We ran r2SCAN molecular dynamics on one impact of a neutral 50 eV Ar atom on β-Si₃N₄(0001) with OH and NH coverages of 6.0 and 6.0 nm⁻² (along the surface normal, aiming point 0.1 Å from the uppermost Si atom, trajectory missing O 1.2 Å above the top by 0.96 Å and H 1.1 Å above the top by 1.84 Å, 0 K slab) (remark: not checked against measurements; one trajectory, not a mean) and found that its rotational and vibrational kinetic energy of the H2O ejected from the front (as it comes clear) is 0.73 eV.